First-principles data

At the DFT (r2SCAN) level, TiNiSb (F-43m) shows a crystal density of 7.32 g/cm3, a decomposition energy ΔE<sub>d</sub> (compound minus competing phases) of 52 meV atom⁻¹, an E<sub>coh</sub> of 4.52 eV per atom and a density of states at the Fermi energy of 0.73 per eV per atom.
At the DFT (r2SCAN) level, La<sub>4</sub>TaN<sub>5</sub> (I4) shows a crystal density of 7.96 g/cm3, an E<sub>coh</sub> of 6.26 eV per atom and a density of states at the Fermi energy of 0.32 per eV per atom.
According to r2SCAN+U, low-temperature orthorhombic lanthanum cuprate has a crystal density of 7.03 g/cm3 and a decomposition energy ΔE<sub>d</sub> (compound minus competing phases) of 22 meV atom⁻¹. Experimentally, it has a density of 7.03 g/cm³ (single crystal, annealed in N2).
At the r2SCAN+rVV10 level, VSiO3 (C2/c) shows a crystal density of 4.09 g/cm3, a decomposition energy ΔE<sub>d</sub> (compound minus competing phases) of 34 meV atom⁻¹ and an E<sub>coh</sub> of 6.39 eV per atom.
According to DFT (r2SCAN), Mg<sub>2</sub>In<sub>2</sub>S<sub>5</sub> (P-3m1) has a crystal density of 3.55 g/cm3, a decomposition energy ΔE<sub>d</sub> (compound minus competing phases) of 33 meV atom⁻¹ and an E<sub>coh</sub> of 3.71 eV per atom.
According to DFT (r2SCAN), Ti<sub>6</sub>Si<sub>2</sub>B (P-62m) has a crystal density of 4.48 g/cm3, a decomposition energy ΔE<sub>d</sub> (compound minus competing phases) of -21 meV atom⁻¹, an E<sub>coh</sub> of 5.53 eV per atom and a density of states at the Fermi energy of 0.51 per eV per atom.
At the DFT (r2SCAN) level, Sc<sub>5</sub>Ge<sub>2</sub>Bi<sub>2</sub> (Cmce) shows a crystal density of 6.38 g/cm3, a decomposition energy ΔE<sub>d</sub> (compound minus competing phases) of -8 meV atom⁻¹, an E<sub>coh</sub> of 4.51 eV per atom and a density of states at the Fermi energy of 0.67 per eV per atom.
At the r2SCAN+rVV10 level, olivine-type Mg<sub>2</sub>SiS<sub>4</sub> (Pnma) shows a crystal density of 2.46 g/cm3, a decomposition energy ΔE<sub>d</sub> (compound minus competing phases) of -46 meV atom⁻¹ and an E<sub>coh</sub> of 4.30 eV per atom.